Formula	Symmetry	Method	Net magnetic moment [μB/atom]
YCuSn2	P4/nmm	r²SCAN	0.00
BiHg4S2Cl5	P21	r2SCAN+rVV10	0.00
cubic Zr2C	Fd-3m, No. 227	r²SCAN	0.00
Ca2Pd5Au12	R-3m, No. 166	r²SCAN	0.00